We ran r2SCAN+rVV10 on AuBi2Pr in #129 and found that its states at Fermi level with spin-orbit coupling is 0.34 per eV per atom.
When BeCd4S5 in #82 is calculated with r2SCAN+SOC, the valence split off energy is 0.055 eV, the valence spin splitting is 0.00 meV and the conduction spin splitting is 0.00 meV.
When C12H12BrP in #12 is calculated with r2SCAN+rVV10, the electrons per atom (filled shells, C 2p) is 3.1, the electrons per atom (filled shells, H 1s) is 0.7, the band centre from the valence band top (filled shells, H 1s) is -5.67 eV, the electrons per atom (filled shells, P 3p) is 2.8, the electrons per atom (filled shells, Br 4p) is 5.7 and the band centre from the valence band top (filled shells, Br 4p) is -0.26 eV.
When Ca3Ga2Ge2 in #71 is calculated with DFT (r2SCAN), the interband ε2 (3 eV) is 16 and the interband ε2 (5 eV) is 7.3.